First-principles data

amorphous SiO2 with 4.1 OH per nm², S atom (in CH3O3S; bonded to 3 O and C) of the adsorbed product of the step OH* + MeSO3H → O3SMe* + H2O, coverage 0.69 per nm² / r²SCAN ΔSCF on r²SCAN+rVV10 geometries (remark: not checked against measurements; one small patch, and a learned potential made the glass; the surface is metastable, as it has a lower form; the product may have lower forms) / S 2p3/2 binding energy shift with respect to S bound to 3 O and one C in gaseous methanesulfonic acid: 0.05 eV / initial-state part of the S 2p3/2 shift (relative to S bonded to 3 O and C in gaseous MeSO3H): 0.99 eV / final-state (screening) part of the S 2p3/2 shift (relative to S bonded to 3 O and C in gaseous MeSO3H): -0.94 eV
fluorinated (1̄11) surface of monoclinic HfO₂ with 18.3 F atoms per nm², S atom (bonded to H and C, and to Hf of the surface) of intact adsorbed EtSH, adsorbed at an areal density of 0.76/nm² / PBEsol ΔSCF on r²SCAN+rVV10 geometries (remark: not checked against measurements; the surface is metastable, as it has a lower form; a bond of the surface opens) / S 2p3/2 core-level shift relative to S bonded to H and C in gas-phase ethanethiol: 0.56 eV